Simulation summary

MgRhAsO6 (No. 163) by r2SCAN with spin–orbit coupling => m_L(Rh) with spins along the c direction 0.030 μ_B, m_L(O) with spins along the c direction 0.003 μ_B, orbital magnetic moment of rhodium with spins along [1 −1 0] 0.060 μ_B, orbital magnetic moment of oxygen with spins along [1 −1 0] 0.004 μ_B
Fe4PdAl5 (P4/mmm) by r2SCAN with spin–orbit coupling => m_L(Pd) with spins along the c direction 0.004 μ_B, Pd orbital moment for magnetization along the a axis 0.009 μ_B